DFT results

We ran r2SCAN+rVV10 on As5Ba8Se (space group No. 82) and found that its ρλ along the worst axis is 61.9 ×10⁻¹⁶ Ω m².

When GaPdY (space group No. 189) is calculated with r²SCAN, the ρλ along the worst axis is 18.3 ×10⁻¹⁶ Ω m².

When SrRh2Al3 (space group Cmcm) is calculated with r²SCAN, the ρλ along the worst axis is 26.4 ×10⁻¹⁶ Ω m².

When CaIrNiSi2 (space group No. 119) is calculated with r²SCAN, the ρλ along the worst axis is 17.1 ×10⁻¹⁶ Ω m².

We ran r²SCAN on Al3C3Hf2Mn4 (space group No. 15) and found that its ρλ along the worst axis is 34.7 ×10⁻¹⁶ Ω m² and its degree of transport spin polarisation is 2 %.

When Mg3AgGa2 (space group P4/mmm) is calculated with r²SCAN, the ρλ along the worst axis is 11.2 ×10⁻¹⁶ Ω m².

When Pt3Sn4Y2Zn (space group No. 115) is calculated with r²SCAN, the ρλ along the worst axis is 23.0 ×10⁻¹⁶ Ω m².

When LaPd4S2 (space group P42/mnm) is calculated with r²SCAN, the ρλ along the worst axis is 39.7 ×10⁻¹⁶ Ω m².